First-principles data

## Ag2PbGeS4 (space group Fmm2)
DFT-PBEsol results
total-energy difference E − E(ordered I-4): -36.19 meV per atom

## CdGa2Se4 (space group P1)
DFT-PBE results
remark: doubtful: it includes the strain energy of another functional's geometry
total-energy difference E − E(ordered I-4): 30.82 meV per atom

## CaPbHfTiO6 (space group P-42c)
revPBE results
remark: doubtful: it includes the strain energy of another functional's geometry
total-energy difference E − E(ordered I-4): 9.200 meV per atom

## ordered In0.25Ga0.25Al0.5N (space group Ama2)
PET-OMat-S (machine-learned potential) results
total-energy difference E − E(ordered I-4): 3.284 meV per atom

## ordered Sr0.5Ca0.5Zr0.5Ti0.5O3 (space group P-42c)
MACE-MPA-0 (machine-learned potential) results
total-energy difference E − E(ordered I-4): 13.47 meV per atom

## LiCuGa2S4 (space group Ama2)
PBE+D3(BJ) results
remark: doubtful: it includes the strain energy of another functional's geometry
total-energy difference E − E(ordered I-4): 53.70 meV per atom

## ZnIn2S4 (space group Aem2)
DFT (LDA) results
remark: doubtful: it includes the strain energy of another functional's geometry
total-energy difference E − E(ordered I-4): 11.04 meV per atom

## ordered In0.5Ga0.25Al0.25N (space group Aem2)
SevenNet-0 (machine-learned potential) results
total-energy difference E − E(ordered I-4): 5.861 meV per atom

## ordered AgGa0.5Al0.5S2 (space group Fmm2)
SevenNet-l3i5+D3(BJ) (machine-learned potential) results
total-energy difference E − E(ordered I-4): 23.02 meV per atom